hydroxylated wurtzite-phase ZnO(10-10) carrying 3.0 terminal and 3.0 bridging OH with 3.0 co-adsorbed H2O per nm², S atom (in C2H5S; bonded to C, and to Zn of the surface; accepting 2 H bonds from O) of reacted EtSH (split into C2H5S (on Zn) and H2O (with OH from the slab, with no bond to the surface)), coverage 0.75 per nm² by HSE06 ΔSCF on r2SCAN+rVV10 geometries (remark: its lab check passed, but had no case like this; other products may be lower) -> S 2p3/2 core-level binding energy (CLBE, from the surface's pre-adsorption vacuum level, aligned to one measured peak) 166.23 eV
4H-silicon carbide, pair made of Mg substituting for Si and Mg substituting for Si (Mg_Si–Mg_Si), 4H polytype, charge +1, spin 5/2, on the hexagonal site of Si and the quasi-cubic site of Si, about Cs symmetry, nucleus: C with 3 Si at 1.84 to 1.85 Å and 1 Mg at 2.11 Å, 3.26 Å from the atom with the most spin by r2SCAN on HSE06 geometries -> Voronoi atomic spin population ρ 0.289 electrons
ruthenium [P63/mmc], randomly distributed substitutional Ni on Ru sites, 3.1 per 100 lattice sites by PBEsol -> typical nearest-neighbor distance d(Ni–Ni) 3.70 angstrom, typical dNN(Ni→Ru) 2.60 angstrom, typical nearest-neighbor distance d(Ru–Ru) 2.61 angstrom
hydroxylated α-cristobalite SiO2(101) (4.9 OH/nm², single silanols), etch step (*NH)2(*O)SiF + CH3F(g) → (*NH)2SiF2 + *OCH3 (CH3F breaking the Si-O back bond; NH in place of two of the site's O neighbours), 1.63 nm² cell by r2SCAN+rVV10 (remark: not checked against measurements) -> relative energy of the product (separated reactants = 0) 0.44 eV
reconstructed m-HfO2(001) (initially bare) with 0.9 per nm² of O→2 F substitutions, recoil ejection of F from the surface, kick along the outward normal to the F atom, which has 2 F-Hf bonds to the surface and is outermost, 1.06 nm² cell at 0 K, one trajectory after a recoil of 8.717 eV by r2SCAN molecular dynamics (remark: the fragment may still share charge with the slab where its flight was stopped) -> F height change z(5.85 fs) − z(0) 0.54 angstrom, F height change z(12.29 fs) − z(0) 1.07 angstrom, F height change z(18.37 fs) − z(0) 1.51 angstrom, F height change z(26.67 fs) − z(0) 2.04 angstrom, F height change z(36.1 fs) − z(0) 2.56 angstrom, F height change z(46.57 fs) − z(0) 3.08 angstrom
otherwise H-terminated Si(001)-2×1, band of the symmetric Ge-H stretch of GeH3 bonded to Si (one mode per cell) at the reacting site after the step Ge2H6(g) → GeH3* + GeH3* (at the two atoms of one dimer (bare Si and bare Ge)), 2.4 nm² cell by r2SCAN+rVV10 (remark: not checked against measurements; the product may have lower forms) -> IR intensity per cell with the field normal to the surface 17 km/mol
elementary step Si3H8* → SiH3SiH2* + SiH3* on the Si-terminated tetragonal MoSi2(112) slab bearing 6.5 Br per nm², 1.24 nm² cell by harmonic transition-state theory on RPBE//rev-vdW-DF2 (remark: the surface itself rearranges; the layer rearranges into a higher form than its reference, and a lower one may exist; the layer has a lower arrangement that the search missed; the barrier may be too high, as the path starts above the reactants' lowest state) -> log10(k_rev/s⁻¹) at 300 °C, per site at unit coverages -1.9
freestanding anatase (I41/amd) TiO2 (101) slab with 6 cation layers, 2×1 cell, bare, doped with 1 Ta for Ti and 1 N for O per 39 Å² cell, dopants in the second cation layer by r2SCAN+rVV10 (remark: this method missed its lab check) -> segregation energy relative to the film midplane, with E_seg < 0 meaning segregation is favourable -0.143 eV per Ta